First-principles data

r2SCAN gives CoIr3Ga4 (space group I4/mmm, no. 139) an atomic volume of 13.5 Å3/atom.